{"compound": "monoclinic (P21/c) HfO2 with Yb on 12.5% of the cation sites and compensating vacancies on 3.12% of the O sites", "system": "stress-free, one quasi-random Hf28Yb4O62 cell", "method": "DFT (PBEsol)", "remark": "not checked against measurements", "shortest edge of the pseudocubic cell [Å]": 5.150, "middle edge of the pseudocubic cell [Å]": 5.183, "longest edge of the pseudocubic cell [Å]": 5.305}
{"compound": "gas-phase reaction Ga(NHtBu)3 → Ga(NH2)(NHtBu)2 + Me2C=CH2", "method": "transition-state theory on CCSD(T)//PBE0-D3(BJ)", "remark": "not checked against measurements", "log10 of the high-pressure rate constant in s⁻¹ (200 °C)": -17.4, "log10 of the high-pressure rate constant in s⁻¹ (300 °C)": -12.1, "log10 of the high-pressure rate constant in s⁻¹ (400 °C)": -8.3}
{"compound": "cyclo[C(C)CCCCHCH](ads) → CC(C)CHCHCC(ads) on Ru(10-15)", "method": "RPBE//rev-vdW-DF2", "remark": "not checked against measurements", "reaction energy (each species adsorbed separately) [eV]": -0.85}
{"compound": "oxygen vacancy (V_O) in the vicinity of the Al2O3/GaN(0001) interface", "system": "amorphous Al2O3 on GaN(000-1) (N face), interface no. 2, 3.8 Å from the interface into the Al2O3, site with 4 Al nearest neighbours", "method": "r2SCAN meta-GGA", "remark": "one site in one model; one charge is only metastable; the glass itself may hold the carrier; the same calculation in HSE06 missed its lab check", "transition level above valence band of GaN (+1/0) [eV]": 2.60}
{"compound": "amorphous SiO2 film surface with an areal OH density of 4.1/nm²", "system": "reaction C4H11O2Si* + H* → C4H10 + H2O2Si* at a full inhibitor layer of butyltrihydroxysilane (bound by Si(nBu)(OH)3 + H* → SiC4H11O2* + H2O; 2.8 per nm²), supercell area of 1.45 nm²", "method": "r2SCAN+rVV10", "remark": "this method missed its lab check on layers' densities and losses; a higher saddle may lie on the way; one patch of a glass that a learned potential made; the slab has a lower form", "activation barrier [eV]": 2.48}
{"compound": "gas-phase reaction As(NCO)3 → As(NCO)2 + NCO", "method": "a collision-limit estimate on PBE0-D3(BJ)", "remark": "not checked against measurements", "log10 of an upper bound on the high-pressure rate constant in s⁻¹ (200 °C)": -16.0, "log10 of an upper bound on the high-pressure rate constant in s⁻¹ (300 °C)": -9.9, "log10 of an upper bound on the high-pressure rate constant in s⁻¹ (400 °C)": -5.7}
{"compound": "gaseous BaI2", "system": "name: barium diiodide", "method": "ωB97M-V without VV10//ωB97X-D3(BJ)", "remark": "not checked against measurements", "mean static electronic polarizability [Å³]": 17.3}
{"compound": "Ni2Si (dinickel silicide)", "space_group": "Pnma, orthorhombic", "system": "H bound to the Si vacancy, H coordinated by 5 Ni", "method": "r2SCAN meta-GGA", "Bader charge of H [e]": -0.19, "Bader volume of H [Å³]": 3.6}